First-principles data

With PET-OMAD-S (machine-learned potential), we obtain for Al3Ga3P4As2 (space group P3m1) a volume per atom of 21.1 Å³/atom.
With PET-OMat-S (machine-learned potential), we obtain for Sr2Ni3P4 (space group P-4m2) a compression modulus of 95 GPa.
With PET-OMAD-S (machine-learned potential), we obtain for MgCdZnO3 (space group P63mc) a polycrystalline shear modulus in the Voigt-Reuss-Hill approximation of 33.10 GPa, an isotropic Young's modulus in the Voigt–Reuss–Hill (VRH) scheme of 90.67 GPa, an elastic stiffness coefficient c11 of 153.8 GPa, an elastic stiffness coefficient c12 of 89.76 GPa, an elastic stiffness coefficient c13 of 92.26 GPa and an elastic stiffness coefficient c33 of 194.4 GPa.
Calculations on orthorhombic BaYAgTe3 (space group Cmcm, orthorhombic) with PET-OMAD-S (machine-learned potential) (remark: without LO-TO splitting) yield a highest Γ-point phonon frequency of 161 cm-1.